Calculations on Pt2LaBa3O9 (space group C2/c, monoclinic) with r2SCAN yield a d(log moment)/d(log volume) of 0.12 and a hydrostatic bulk modulus of 112 GPa.